Rb2BiMg3F12 (R-3m); HSE06; maximum absolute site-projected moment within Bi spheres 0.15 μB; maximum absolute site-projected moment within F spheres 0.12 μB
Sr₅MgGa₄ (P4/mmm, No. 123); r2SCAN; Vzz(Mg) 0.07 ×10²¹ V/m²; η of the EFG at Mg 0.00; Mg NQCC (absolute value) 0.356 MHz; Mg NQR frequency ν_NQR (highest line) 0.107 MHz
Ca₂MnV₂O₈·2H₂O (P1̄, No. 2); r²SCAN+U; total magnetic moment per atom 0.26 μ_B/atom
Ca₅SiO₄(PO₄)₂ (P2₁2₁2₁, No. 19); r²SCAN shifted to the HSE06 gap; long-wavelength limit of the optical refractive index n∞ 1.65; electronic dielectric constant 2.73; real refractive index (589 nm) 1.67; double refraction at long wavelengths 0.010; refractive-index anisotropy at 589 nm 0.010; Abbe number Vd 68 [observed: Ca5SiO4(PO4)2 (Pnma): refractive index 1.636 (at 589 nm, middle principal value); Ca5SiO4(PO4)2 (silicocarnotite, Pnma): size of the birefringence 0.008]